* HfTaMoPb (space group C2/m), (001) surface: the study of adsorption in HSE06 (starting from r2SCAN's structures) E_ads(H) from HSE06 0.72 eV